{"formula": "NaInO2", "sg": "R-3m", "xc": "DFT (r2SCAN)", "ΔEf [eV atom⁻¹]": -1.88}
{"formula": "Cu(AsF6)F", "sg": "Imma, #74", "xc": "r²SCAN+U", "ΔEf [eV atom⁻¹]": -2.16}
{"formula": "Y-Co-Ga compound YCoGa", "sg": "Pnma, #62", "case": "NM calculation", "xc": "DFT (r2SCAN)", "ΔEf [eV atom⁻¹]": -0.41}
{"formula": "Th3Al2C2", "sg": "I4/mmm", "xc": "DFT (r2SCAN)", "ΔEf [eV atom⁻¹]": -0.45}